DFT results

Compound; Space group; System; Functional; Remark; Result
VSr₃Si₂O₈; P3̄m1; neutral antisite vanadium on the silicon sublattice, 42-atom supercell; HSE06; doubtful; calculated widest DOS gap near the Fermi level EF 1.801 eV
CuInTe2; Pmn21; (100) surface, 6.6 Å film; HSE06; -; E_vac − E_VBM 5.25 eV
BaPt2Sb2; C2/m; (110) surface, 19.1 Å film; r²SCAN+rVV10+SOC; doubtful: it includes the strain energy of another functional's geometry; surface energy 0.82 J/m^2
Hf2ZrS4Se2; C2; sheet, 1 layer; rVV10; -; E_vac − E_VBM 6.22 eV
TaZrHfSe₆; -; neutral v_Hf defect in a sheet, 36-atom supercell; HSE06; -; average DOS within approximately ±0.4 eV of the Fermi level 0.021 states/eV per atom
NiRh₄; C2/m; -; r2SCAN; -; calculated Eg 0.00 eV
ordered Hg₀.₂Zn₀.₈S₀.₄Te₀.₆; Cm; neutral Hg_Zn defect (site 2 of 4), 30-site supercell, all Δμ = 0 relative to the elemental phases; PBEsol; -; E_f 0.84 eV
HfGe₂SiO₈; Pm; neutral v_Si defect, 48-atom supercell; r²SCAN+D3(BJ); -; "M_tot per cell 4 μB; largest local spin magnetic moment μ_spin 0.661 μB"
Cu₅Co₂; I4/mmm; (110)-oriented surface, thickness t = 8.8 Å; PBEsol; -; work function 4.72 eV
SnInCu; F4̄3m; -; r2SCAN; -; E_f -0.01 eV atom⁻¹
Zn₄BeSe₃Te₂; Imm2; Li_Zn defect (site 2 of 4), 1-in-12 replacement; r²SCAN+D3(BJ); -; ΔE_sub -0.28 eV
Mg2Au9Zn; P4/mmm; Hg substituting for Au (site 1 of 4), 1 in 18; WC; doubtful; average DOS within approximately ±0.4 eV of the Fermi level 0.294 states/eV per atom
Ni₃PdCo₄; C2/m; neutral v_Pd defect, 32-atom supercell; PBEsol; -; "average DOS within approximately ±0.4 eV of the Fermi level 1.198 states/eV per atom; near-EF spin polarization -63.49 %; M_tot per cell 35.5 μB; largest local spin magnetic moment μ_spin 1.781 μB"
AlAgZr; P6̄2m; (101̄0)-oriented surface, thickness t = 11.7 Å; optPBE-vdW; -; work function 3.90 eV
Ti₃MgC; Pm3̄m; Sn_Mg defect, 1-in-8 replacement; PBEsol; -; ΔE_sub -2.07 eV
TaLaBa₂O₆; R3̄; Te_Ta defect, 1-in-4 replacement; r²SCAN+rVV10; doubtful: it includes the strain energy of another functional's geometry; ΔE_sub 7.93 eV
LiTl2TiCl6; R-3; -; r2SCAN; -; "lattice parameter a 7.023 Å; c-axis lattice parameter 17.11 Å"
Ba4SbBr5; C2/m; (110) surface, 19.0 Å film; LDA; -; EA 2.80 eV
Mo₂WHfSi₈; Cmmm; neutral Hᵢ defect, 24-site supercell, all Δμ = 0 relative to the elemental phases; BLYP; doubtful: it includes the strain energy of another functional's geometry; E_f 0.81 eV
AsS; P2₁2₁2₁; O_S defect (site 1 of 2), 1-in-16 replacement; TM; doubtful: it includes the strain energy of another functional's geometry; ΔE_sub -1.28 eV
Al₂CuPt₂MnTi₂; P4̄m2; Si_Al defect, 1-in-8 replacement; PBEsol; -; average DOS within approximately ±0.4 eV of the Fermi level 0.641 states/eV per atom
UMoC2; Pnma; -; LDA (VWN); -; average DOS within approximately ±0.4 eV of the Fermi level 0.991 states/eV per atom
Bi₂AgNi; P3̄m1; (101̄0)-oriented surface, thickness t = 11.1 Å; r²SCAN+rVV10; -; surface energy 0.82 J/m^2
Ni₉Nb₄Ti₂; Cm; -; HSE12; -; average DOS within approximately ±0.4 eV of the Fermi level 0.511 states/eV per atom
V₂Ti₂N; P4/mmm; -; r2SCAN; -; Debye temperature from elastic constants 572.8 K
NiMg₂O₃; P3̄m1; (112̄0)-oriented surface, thickness t = 7.5 Å; r²SCAN+rVV10; -; EA 3.50 eV
V₂BeO₆; C2; N_O defect (site 3 of 3), 2.78% N substitution; r2SCAN; -; "M_tot per cell 1 μB; largest local spin magnetic moment μ_spin 0.674 μB"
ordered Mg₀.₄Cd₀.₂Zn₀.₄Te; I4̄m2; (100)-oriented surface, thickness t = 8.9 Å; r2SCAN; -; E_vac − E_VBM 5.65 eV
In₃ScCa₂O₈; Cm; -; PBEsol; -; enthalpy of mixing ΔH_mix from the Cmcm end members CaSc₂O₄ and CaIn₂O₄ 10.6 meV per atom
SnGePb₅Si; P222; -; PET-OMAD-S (machine-learned potential); -; bulk modulus K 37 GPa
CrLiRb₂I₆; -; thin film exposing the (101̄0) face, with a thickness of about 14 Å, orientation given in the ordered crystal's own axes; PBEsol+DMFT; -; "largest screened d-shell local moment in the paramagnetic phase 3.333 μB; max. d-shell μ_inst 3.518 μB"
GaZr₄Si; -; thin film exposing the (101) face, around 8 Å in thickness, indices relative to the ordered structure's axes, outermost Ga exchanged for Sn; r2SCAN; -; average DOS within approximately ±0.2 eV of the Fermi level 0.785 states/eV per atom